Simulation summary

Calculations on the reaction O-Hf(NEtMe)3* + H2O2 → O-Hf(NEtMe)2(OOH)* + HNEtMe (co-reactant's ligand exchange; following O-H* + Hf(NEtMe)4 → O-Hf(NEtMe)3* + HNEtMe; the grafted Hf is bonded to one O and one OH of the surface) on hydroxylated α-cristobalite SiO₂(101) with 4.9 single silanols per nm² (1.63 nm² surface cell) with r2SCAN+rVV10 yield a Bader charge of the reacting Hf atom at the transition state of 2.54 e and a Bader charge of the reacting N atom at the transition state of -1.26 e.

Calculations on the reaction [C2H5O]* + MoCl5 → Cl* + [C2H5O]MoCl4 at a full inhibitor layer of ethanol (bound by EtOH + OH* → C2H5O* + H2O; 5.9 per nm²) on a-HfO₂ with an OH site density of 6.7 sites/nm² (1.19 nm² supercell) with r2SCAN+rVV10 (remark: an unconfirmed saddle; one patch of a glass that a learned potential made) yield a Bader charge of the reacting Hf atom at the transition state of 2.71 e, a Bader charge of the reacting O atom at the transition state of -1.12 e, a Bader charge of the reacting Mo atom at the transition state of 2.21 e and a Bader charge of the reacting Cl atom at the transition state of -0.59 e.